Simulation summary

r2SCAN+SOC run on W3S8O (Cmmm, no. 65) finished: calculated bandgap energy = 0.00 eV